First-principles data

monoclinic gallium oxide, (Ge_Ga–C_O) defect complex, charge 0, spin 1/2, on the Ga site with 4 O at a mean 1.84 Å and the O site with 3 Ga at a mean 1.87 Å, about C1 symmetry, nucleus: O with 3 Ga at 1.85 to 1.94 Å, 2.75 Å from the atom with the most spin | PBEsol on HSE06 geometries | a_iso(¹⁷O): -27.9 MHz | uniaxial hyperfine constant b of the oxygen-17 nucleus (A∥ = a + 2b): -9.29 MHz | quadrupolar coupling constant χ of oxygen-17: 6.10 MHz | atomic spin population (Voronoi partitioning): 0.063 electrons
cubic yttrium oxide (space group Ia-3), Cu_Y center, charge +2, spin 1, on the Y site with 6 O at a mean 2.28 Å, about C1 symmetry, nucleus: O with 4 Y at 2.18 to 2.39 Å, 2.76 Å from the atom with the most spin | PBEsol on HSE06 geometries (remark: a lower, rearranged state exists) | a_iso(¹⁷O): -6.05 MHz | uniaxial hyperfine constant b of the oxygen-17 nucleus (A∥ = a + 2b): -9.76 MHz | quadrupolar coupling constant χ of oxygen-17: -1.94 MHz | atomic spin population (Voronoi partitioning): 0.149 electrons
monoclinic HfO2 (space group P21/c), Mg on Hf's site next to N on O's site, charge 0, spin 1/2, on the O site with 3 Hf at a mean 2.08 Å, about C1 symmetry, nucleus: O with 1 N at 1.37 Å, 1 Mg at 2.16 Å and 1 Hf at 2.19 Å, 1.37 Å from the atom with the most spin | r²SCAN on HSE06 geometries (remark: in a test radical the isotropic part was over 25% off the all-electron value) | a_iso(¹⁷O): -31.2 MHz | uniaxial hyperfine constant b of the oxygen-17 nucleus (A∥ = a + 2b): -31.9 MHz
monoclinic ZrO2 (space group P21/c), Si on Zr's site next to Sr on Zr's site, charge -1, spin 1/2, about C1 symmetry, nucleus: O with 3 Zr at 2.03 to 2.14 Å, 2.68 Å from the atom with the most spin | HSE06 (remark: this charge is never the stable one) | a_iso(¹⁷O): -7.01 MHz | uniaxial hyperfine constant b of the oxygen-17 nucleus (A∥ = a + 2b): -5.24 MHz | quadrupolar coupling constant χ of oxygen-17: -0.55 MHz | asymmetry parameter η: 0.38 | atomic spin population (Voronoi partitioning): 0.029 electrons | PAW-sphere s spin population of the atom: 0.001 electrons
α-alumina, (Si_Al–C_O) defect complex, charge +1, spin 1, about C1 symmetry, nucleus: O with 4 Al at 1.85 to 2.03 Å, 2.58 Å from the atom with the most spin | DD-PBE0 on HSE06 geometries | a_iso(¹⁷O): -18.6 MHz | uniaxial hyperfine constant b of the oxygen-17 nucleus (A∥ = a + 2b): -5.71 MHz | quadrupolar coupling constant χ of oxygen-17: 2.58 MHz | atomic spin population (Voronoi partitioning): 0.068 electrons
zircon-type hafnium silicate, (H_i–F_O) defect complex, charge -1, spin 1/2, about C1 symmetry, nucleus: O with 1 Si at 1.61 Å and 2 Hf at 2.20 Å, 2.2 Å from the atom with the most spin | DD-PBE0 on HSE06 geometries (remark: this charge is never the stable one) | a_iso(¹⁷O): 1.81 MHz | uniaxial hyperfine constant b of the oxygen-17 nucleus (A∥ = a + 2b): -2.05 MHz | atomic spin population (Voronoi partitioning): 0.042 electrons